Calculated properties

Nb3Nd2Si4 (P21/c, no. 14) was studied in r2SCAN, where its ΔHf equals -0.78 eV atom⁻¹.
Within r2SCAN, Mg2BiO4 (Fd-3m, no. 227) (NM calculation) is found to have a ΔHf of -2.11 eV atom⁻¹.